Simulation summary

CuNpSe2 (#14) was studied in r²SCAN, where its bulk modulus B0 equals 66 GPa.

Within r2SCAN+rVV10, AgCoTe2 (#166) is found to have a real part ε1 of the complex permittivity for 633 nm light of 8.9 and an Im(ε) at 633 nm of 16.

Within r2SCAN+rVV10 shifted to the HSE06 gap, TlPuGeS3 (P21/m) is found to have a n∞ of 2.78, an electronic part of the relative permittivity (εel) of 7.75, a refractive index n (λ = 589 nm) of 3.17, a birefringence in the long-wavelength limit of 0.301, a Δn(589 nm) of 0.456 and a direct absorption onset at α = 1 μm⁻¹ of 1.80 eV.

Within r²SCAN, Ba2Au4ZnIn3 (P-4m2) is found to have a Fermi-level density of states g(EF) in the presence of SOC of 0.60 per eV per atom.

Within r²SCAN, rutile-type IrO2 is found to have a Drude plasma frequency of 3.95 eV, a root-mean-square Fermi velocity of 3.70 ×10⁵ m/s, a product of resistivity and mean free path of 12.0 ×10⁻¹⁶ Ω m², a lowest plasma frequency ωp of 3.23 eV, a largest principal plasma frequency of 4.27 eV and a resistivity–mean free path product along the best axis of 10.7 ×10⁻¹⁶ Ω m².

Within r2SCAN+rVV10, Cs2PuS3 (#11) is found to have a valence-band effective DOS at 300 K of 5.7e+19 per cm³, a separation of the two highest valence bands in the VBM spin channel of 0.00 eV and an energy offset to the valence-band maximum of the other spin channel of 0.53 eV.

Rb2HoYS4 (P2/m) was studied in r2SCAN+rVV10 (remark: 4f levels left out), where its ΔE_hull equals 0.0 meV/atom and its ρ equals 4.29 g/cc.

Co2RhIr2 (P-3m1) was studied in r²SCAN, where its normalized volume derivative of the magnetic moment, (V/M)(dM/dV) equals 0.75 and its bulk modulus B equals 284 GPa.